Computed values

When monoclinic ordered PtGeTe0.5Se0.5 (P21) is calculated with HSE06, the calculated direct band gap is 1.048 eV.
We ran SCAN0 on C26H16O2 (P21/c) (at 0.5 GPa) and found that its calculated direct band gap is 3.301 eV.
We ran r2SCANh on monoclinic Ge2SnO4 (C2/m) and found that its calculated direct band gap is 3.367 eV.
When trigonal Cd2MgSe2Te (P3m1) is calculated with HSE06, the calculated direct band gap is 1.634 eV, the directionally averaged hole effective mass (harmonic mean) is 0.377 mₑ and the median optical excitation energy is 5.859 eV.
We ran HSEsol on cubic Pb3ZnS4 (P-43m) (on the lattice of Pb3ZnSe4) and found that its calculated direct band gap is 2.010 eV and its median optical excitation energy is 4.711 eV.
We ran r2SCAN0 on trigonal ZnS (P3m1) (at 6 GPa) and found that its calculated direct band gap is 4.649 eV. Experimentally, ZnS (β, F-43m) at ambient pressure has a band gap of 3.6 eV (0 K).
We ran RS-DDH on monoclinic ordered HfSe1.25S0.75 (Pm) (Pm order with 50% unlike pairs) and found that its calculated direct band gap is 1.185 eV.
When MgGe3S2Se2 (R-3m) is calculated with PBEsol, the calculated direct band gap is 0.359 eV.
When tetragonal BaSrPb (P4/nmm) is calculated with HSE06, the calculated direct band gap is 0.346 eV, the directionally averaged hole effective mass (harmonic mean) is 0.211 mₑ, the modulus of rigidity (Hill average) is 12.87 GPa, the Young's modulus (Voigt–Reuss–Hill average) is 32.29 GPa, the C11 is 42.42 GPa and the C12 is 4.14 GPa.
When rhombohedral Si3H12AlN (R3m) is calculated with GW (G0W0@HSE06), the calculated direct band gap is 7.537 eV.
We ran GW (G0W0@PBE) on rock salt CsH and found that its calculated direct band gap is 4.224 eV. In experiments on CsH (Fm-3m), the band gap is 4.4 eV (at zero pressure).
We ran r²SCAN on trigonal ordered In0.5Al0.5P0.5Sb0.5 (P3m1) and found that its calculated direct band gap is 0.427 eV.